crystal, case, method, d_TS(Si–C) of the bond cleaved in the reaction [Å], minimum possible magnitude of the transition state's imaginary frequency [1/cm], zero-point energy (ZPE) correction to the activation barrier [eV]
bare Mo(110), "reaction C3H10NSi* → CH3* + C2H7NSi* at a full inhibitor layer of hexamethyldisilazane (bound by SiMe3(NHSiMe3) → SiC3H10N* + SiC3H9*; 1.3 per nm²), 1.54 nm² cell", r²SCAN+rVV10, 2.15, 333, -0.08
bare Ru(0001), "reaction C5H14NSi* → CH2* + C4H12NSi* at a full inhibitor layer of (dimethylamino)trimethylsilane (bound by SiMe3(NMe2) → SiC5H14N* + ½ H2; 1.9 per nm²), 1.57 nm² cell", r²SCAN+rVV10, 2.05, 136, -0.03
bare W(110), "reaction C4H12NSi* → CH3* + C3H9NSi* at a full inhibitor layer of bis(dimethylamino)dimethylsilane (bound by SiMe2(NMe2)2 → SiC4H12N* + C2H6N*; 1.3 per nm²), 1.48 nm² cell", r²SCAN+rVV10, 2.38, 228, -0.03